Computed values

- gaseous Zr(SH), name: (sulfanyl)zirconium: ωB97M-V//ωB97X-D3(BJ) (remark: spin-contaminated) Zr 5s contribution to the orbital occupied by the extra electron in the rearranged anion 50 %, Zr 4d contribution to the orbital occupied by the extra electron in the rearranged anion 26 %, S 3p contribution to the orbital occupied by the extra electron in the rearranged anion 4 %, portion of the attached electron's MO in the rearranged anion not spanned by the occupied free-atom shells 16 %, root-mean-square (RMS) radius of the attached electron's orbital in the structurally rearranged anion 2.1 Å